{"formula": "threefold-coordinated Si with two C and one N neighbours and an unpaired dangling bond, near the nitrided SiO2/4H-SiC(11-20) interface", "case": "0.6 Å into the 4H-SiC from interface 2, total charge 0, reaction: Si• + H2 → Si-H + H", "xc": "RPBE", "remark": "one path at one site in one model; the same calculation in HSE06 missed its lab check", "IS energy referenced to the separated reactants, neutral dangling bond and gas-phase H2 [eV]": 0.72, "ΔE of reaction, isolated reactants to isolated products [eV]": 0.87}
{"formula": "a Si dangling bond (backed by three O) near the interface of SiO2 on Si(110) (model 2)", "case": "3.5 Å into the amorphous SiO2 from interface 1, total charge 0, reaction: Si• + H2 → Si-H + H", "xc": "r²SCAN+rVV10", "remark": "one path at one site in one model; the same calculation in HSE06 missed its lab check", "IS energy referenced to the separated reactants, neutral dangling bond and gas-phase H2 [eV]": -0.04, "energy of the transition state with respect to the neutral dangling bond plus free H2 [eV]": 0.60, "FS energy referenced to the separated reactants, neutral dangling bond and gas-phase H2 [eV]": 0.40, "ΔE of reaction, isolated reactants to isolated products [eV]": 0.54}